orthorhombic Ir₆NbTi₅ (space group Immm), (100) slab
functional: DFT (r2SCAN)
workfunction: 4.55 eV

NdPO4 (space group P6222), interstitial Cu
functional: DFT (r2SCAN)
remark: 4f moments left out
change in total magnetic moment of the cell on adding one Cu atom: 1 μB

Aurivillius-phase strontium bismuth tantalum oxide (space group Cmc2₁), (100) slab
functional: DFT (r2SCAN)
r2SCAN-calculated energy of nondissociative adsorption of H₂: -0.08 eV

tetragonal Ag₂AuCa (space group I4/mmm)
functional: DFT (r2SCAN)
incompressibility: 73 GPa

α-BaCu₂S₂
functional: HSE06+D3
calculated minimum direct band gap: 1.98 eV
calculated band gap in the presence of spin-orbit coupling: 1.98 eV
volumetric mass density: 5.94 g/cm3
signed distance to the hull of all other phases (positive above): -47 meV atom⁻¹
measured: band gap 2.3 eV (α)

Lu17Al6OsO36 (space group P1)
functional: DFT (r2SCAN)
volume per atom: 12.2 Å3/atom

tetragonal TiV₂ (space group I4/mmm)
functional: r2SCAN+rVV10
maximum atomic magnetic moment μ_max: 1.73 μB
magnetic polarization J: 0.00 T
unsigned degree of spin polarisation at EF: 0.00 %
E(lowest non-FM order) − E(FM): -89 meV per magnetic atom

monoclinic Ag₂MgS₃SeSi (space group Cm), (010) slab
functional: the study of adsorption in HSE06 (starting from r2SCAN's structures)
CO adsorption energy (HSE06): -0.44 eV

Na2PtSb2 (space group Cmmm)
functional: r2SCAN+rVV10
net magnetization: 0.00 μ_B/atom

rhombohedral Fe₄Ga₂Rh (space group R3̄m)
functional: DFT (r2SCAN)
shear elastic modulus: 72 GPa
Young's modulus E: 188 GPa

anti-K2NiF4-type Ca₄OSb₂, (001) slab
functional: the study of adsorption in HSE06 (starting from r2SCAN+rVV10's structures)
remark: at this coverage
energy of hydrogen adsorption with the Heyd–Scuseria–Ernzerhof (HSE06) functional: 1.35 eV

ε-iron monosilicide (space group P2₁3)
functional: r2SCANh
volume per atom: 11.1 Å3/atom